Computed values

| Formula | Symmetry | Functional | Remark | Heat of formation [eV/atom] |
|---|---|---|---|---|
| Cs3KRb2Au3I3 | Cm | PBEsol | - | -0.9 |
| SnSi4GeC4 | Cm | LDA | doubtful: it includes the strain energy of another functional's geometry | 0.2 |
| ScRu3C | Pm-3m | LAK | - | -0.4 |
| Ba2Sr2Ag4SbAs3 | Cm | PBEsol | doubtful: it relaxed to a cell whose proportions differ from the given one's by over 8% | -0.8 |